{"compound": "β-Si₃N₄(0001) with mixed OH/NH termination (6.0 and 6.0 groups per nm², respectively)", "system": "reaction O-H* + Ru(tmm)(CO)3 → O-Ru(CO)3(tmm·H)* (Ru(tmm)(CO)3 = tricarbonyl(trimethylenemethane)ruthenium), in-plane cell area 1.50 nm², pressure of the gas 10 Pa", "method": "transition-state theory on optB88-vdW//r²SCAN+rVV10", "remark": "r2SCAN+rVV10 missed its lab check on sticking probabilities; a lower path may exist; the product can fall back, so it assumes a further step that takes 1 s; the slab has a lower form", "log10 of the net rate per site in s⁻¹, ignoring competing reactions (150 °C)": -8.6, "log10 of the net rate per site in s⁻¹, ignoring competing reactions (250 °C)": -8.3, "log10 of the net rate per site in s⁻¹, ignoring competing reactions (350 °C)": -9.2, "log10 of the net rate per site in s⁻¹, ignoring competing reactions (450 °C)": -9.9}
{"compound": "a-SiO₂ with an OH site density of 4.1 sites/nm²", "system": "reaction O-H* + Ru(tmm)(CO)3 → O-Ru(CO)3(tmm·H)* (Ru(tmm)(CO)3 = tricarbonyl(trimethylenemethane)ruthenium) at a full inhibitor layer of (dimethylamino)trimethylsilane (bound by SiMe3(NMe2) + H* → SiC3H9* + C2H7N; 2.8 per nm²), less one molecule per cell,, in-plane cell area 1.45 nm², pressure of the gas 10 Pa", "method": "transition-state theory on HSE06-D3(BJ)//r²SCAN+rVV10", "remark": "not checked against measurements; one patch of a glass that a learned potential made; the product can fall back, so it assumes a further step that takes 1 s; the slab has a lower form; with estimated vibrations", "log10 of the net rate per site in s⁻¹, ignoring competing reactions (150 °C)": -15.5, "log10 of the net rate per site in s⁻¹, ignoring competing reactions (250 °C)": -14.8, "log10 of the net rate per site in s⁻¹, ignoring competing reactions (350 °C)": -14.8}